Computed values

formula & case & theory & remark & result \\
\hline
formation of MoBr* and HBr* from MoBr$_{2}$* and H* on Si-terminated MoSi$_{2}$(10-11) (hexagonal phase) & - & rev-vdW-DF2 & this method puts whole depositions too far uphill & energy of reaction with all species adsorbed separately 1.26 eV \\
Si(100)-(2×1), with one Cl on each dimer atom & etch step (*Si)2SiCl2 + Br(g) → (*Si)SiBrCl2 + *Si• (Br• breaking the Si-Si back bond; once the site has reacted with 1 Cl2), 1.18 nm² cell & RPBE//r2SCAN+rVV10 & not checked against measurements; includes the strain of a crowded layer; the path was followed in a higher electronic state; without the halogen atom's spin-orbit coupling & reaction energy with the separated reactants as the zero of energy -1.09 eV \\
CCHCHCHCC* → CCHCHCHC* + C* on Rh(100) & - & r2SCAN+rVV10//rev-vdW-DF2 & not checked against measurements & energy of reaction with all species adsorbed separately -0.82 eV \\
SiBr$_{2}$I* dissociation to SiBrI* and Br* on C54-phase TiSi$_{2}$(131) with mixed Si/Ti termination (indexed with a < b < c) & - & RPBE//rev-vdW-DF2 & not checked against measurements; a bond is so stretched that an adsorbate may be little more than its pieces & energy of reaction with all species adsorbed separately -1.20 eV \\
the reaction Al(CH3CH(CH2)CH3)2(Cp)* → Al(CH3CH(CH2)CH3)(Cp)* + CH3CH(CH2)CH3* on Al-terminated NiAl(100) & - & optB88-vdW//rev-vdW-DF2 & this method puts whole depositions too far uphill; a bond is so stretched that an adsorbate may be little more than its pieces; an adsorbate's ring lies on the surface, and has nearly left its metal & energy of reaction with all species adsorbed separately -0.47 eV \\
otherwise Cl-covered Si(001)-2×1 & reaction I* + H* → HI(g) (recombinative desorption) at the two atoms of one dimer (Ge-I and Ge-H), 2.36 nm² cell & RPBE//r2SCAN+rVV10 & not checked against measurements & ΔE$_{rxn}$ (to separated products) 1.51 eV; ΔE to the adsorbed products (before desorption) 1.36 eV; energy of desorption of the volatile reaction product 0.15 eV \\
dissociation of adsorbed Ti(CH$_{3}$)$_{2}$ into adsorbed Ti(CH$_{2}$)(CH$_{3}$) and H on the Si/Ti-terminated Ti$_{5}$Si$_{3}$(0001) surface & - & rev-vdW-DF2 & this method puts whole depositions too far uphill; the program warned about an electronic state & energy of reaction with all species adsorbed separately -0.92 eV \\
reaction Co(tmeda)Cl2* → Co(tmeda)Cl* + Cl* on Co/Si-terminated CoSi2(110) & tmeda: tetramethylethylenediamine & RPBE//rev-vdW-DF2 & this method puts whole depositions too far uphill & energy of reaction with all species adsorbed separately -0.85 eV \\
reaction CuH* + H* → Cu* + H2* on Al/Cu-terminated η2-CuAl(001) (axes b < c < a) & - & RPBE//rev-vdW-DF2 & this method puts whole depositions too far uphill & energy of reaction with all species adsorbed separately 0.79 eV \\
CH$_{3}$C(O)CHCHCHCH* → CH$_{2}$C(O)CHCHCHCH* + H* on Pt(111) & - & rev-vdW-DF2 & not checked against measurements & energy of reaction with all species adsorbed separately -0.10 eV \\
Ge(001)-(2×1):H surface, apart from the reacting sites & reaction C3H7* → H* + C3H6(g) (β-hydride elimination; the group's β H atom goes to the Ge atom that bore the alkyl) at the two atoms of one dimer (Ge-C3H7 and Ge-H), surface cell area 2.56 nm² & HSE06-D3(BJ)//r2SCAN+rVV10 & not checked against measurements & energy of reaction to the separated products 1.60 eV; reaction energy, final state = products on the surface before desorption 1.29 eV; desorption energy of the volatile product 0.31 eV \\
4H-SiC(000-1) with every top-layer C atom bearing a single H & etch step (*Si)3CH + I(g) → (*Si)3C• + HI(g) (I• taking H), surface unit cell of 0.98 nm² & RPBE//r2SCAN+rVV10 & not checked against measurements; on the hexagonally stacked one of this polytype's two terraces; without the halogen atom's spin-orbit coupling & ΔE$_{r}$ from isolated reactants to desorbed products 0.93 eV \\
α-cristobalite SiO$_{2}$(101) slab with 4.9 single Si–OH groups per square nanometer of surface & reaction O-SiH3* + OH → O-SiH2(OH)* + H (ligand's substitution by a radical; following O-H* + SiH3(NiPr2) → O-SiH3* + HNiPr2; the grafted Si is bonded to one O of the surface), 1.63 nm² surface cell & rev-vdW-DF2//r2SCAN+rVV10 & not checked against measurements & ΔE from infinitely separated reactants to infinitely separated products -2.00 eV; relative energy of the adsorbed product state before desorption (separated reactants = 0) -2.08 eV; energy of desorption of the volatile reaction product 0.09 eV \\
SnO$_{2}$ (amorphous) & reaction Sn-O + H2 → Sn-H + H-O of one molecule with one Sn-O bond, at one typical bond & r2SCAN on r2SCAN+rVV10 geometries & the same calculation in r2SCAN+rVV10 missed its lab check on reaction energies; a learned potential made the glass; the search is unsure in glasses with a metal; reducing the cations instead may be far more favourable; many such bonds gave no path; the attacked bond doesn't fully break & product-state energy with the free molecule plus empty glass as the zero of energy (negative = more stable) 1.21 eV \\
reaction Al(Me-amd)* → Al* + Me-amd* on Al-terminated Ni2Al3(10-11) & Me-amd: N,N'-dimethylacetamidinate & rev-vdW-DF2 & this method puts whole depositions too far uphill & energy of reaction with all species adsorbed separately -0.45 eV \\
H$_{2}$* → 2 H* on N(CH$_{3}$)$_{2}$-precovered Mo(321) (3.6 N(CH$_{3}$)$_{2}$/nm²) & 1.11 nm² surface supercell & optB88-vdW//rev-vdW-DF2 & not checked against measurements; an adsorbed state may be short-lived; it may split as it lands & energy of reaction with all species adsorbed separately -1.34 eV \\
clean GaAs(111)B-2×2 & reaction Ga(C2H5)3(g) → Ga(C2H5)2* + C2H5* (dissociative adsorption) at two atoms of one trimer (bare As and bare As), 1.66 nm² cell & rev-vdW-DF2//r2SCAN+rVV10 & not checked against measurements; other bonds change too & reaction energy with the separated reactants as the zero of energy, to the product -0.18 eV \\
the reaction HCHO* → HCO* + H* on Ru(0001) precovered with 5.9 C2H5 per nm² & 1.02 nm² cell & rev-vdW-DF2 & not checked against measurements; the layer rearranges into a higher form than its reference, and a lower one may exist; an adsorbed state may be short-lived & energy of reaction with all species adsorbed separately -0.39 eV \\
Ir(111) surface step HCOOH(a) → CHOH(a) + O(a) (1.9 MeCp/nm² preadsorbed) & 1.61 nm² surface supercell & optB88-vdW//rev-vdW-DF2 & not checked against measurements & energy of reaction with all species adsorbed separately 0.17 eV \\
SiH$_{2}$I$_{2}$* → SiH$_{2}$I* + I* on Ni/Si-terminated NiSi(111) with 1.9 acac per nm² & 1.54 nm² cell, acac: acetylacetonate & RPBE//rev-vdW-DF2 & not checked against measurements & energy of reaction with all species adsorbed separately -1.02 eV \\
Na$_{2}$Si$_{2}$O$_{5}$ (amorphous) & reaction Si-O + HF → Si-F + H-O of one molecule with one Si-O bond, minimum from a search over such bonds & r2SCAN on r2SCAN+rVV10 geometries & the same calculation in r2SCAN+rVV10 missed its lab check on reaction energies; a learned potential made the glass; the search is unsure in glasses with a metal; the attacked bond doesn't fully break & product-state energy with the free molecule plus empty glass as the zero of energy (negative = more stable) -1.31 eV \\
PSG with a 1:8 P:Si atomic ratio (modeled as Si$_{32}$P$_{4}$O$_{74}$) & reaction Si-O + CH3OH → Si-OCH3 + H-O of one molecule with one Si-O bond, at one 1.63 Å bond selected for low transition-state and product energies, attacked Si coordinated by 4 O, leaving O by 2 Si, Si–O–Si angle 126° & rev-vdW-DF2 on r2SCAN+rVV10 geometries & the same calculation in r2SCAN+rVV10 missed its lab check on reaction energies; the glass is a bond-switching model & product-state energy with the free molecule plus empty glass as the zero of energy (negative = more stable) -0.56 eV \\
dissociation of adsorbed CO into adsorbed C and O atoms on the Hf/N-terminated HfN(100) surface & - & r2SCAN+rVV10//rev-vdW-DF2 & not checked against measurements & energy of reaction with all species adsorbed separately -0.60 eV \\
GaP(001)-(2×4) with mixed dimers and no other adsorbates & reaction C2H5* + H* → C2H6(g) (recombinative desorption) at the two atoms of one dimer (Ga-C2H5 and P-H), 2.36 nm² surface cell & rev-vdW-DF2//r2SCAN+rVV10 & not checked against measurements; the surface rearranged as it relaxed & ΔE$_{rxn}$ (to separated products) 0.11 eV; ΔE to the adsorbed products (before desorption) -0.06 eV; energy of desorption of the volatile reaction product 0.17 eV \\